| compound | system | theory | remark | ΔE_TS (vs. separated reactants) [eV] |
|---|---|---|---|---|
| amorphous HfO2 with 6.7 OH per nm² | reaction [C4H9S]* + HfCpCl3 → Cl* + [C4H9S]Hf(C5H5)Cl2 (HfCpCl3 = trichloro(cyclopentadienyl)hafnium) at a full inhibitor layer of butanethiol (bound by BuSH + OH* → C4H9S* + H2O; 3.3 per nm²), 1.19 nm² cell | optB88-vdW//r2SCAN+rVV10 | not checked against measurements; from a constrained structure, not a true saddle; one patch of a glass that a learned potential made; the constraint may raise the top; the products lie above the transition state | -0.34 |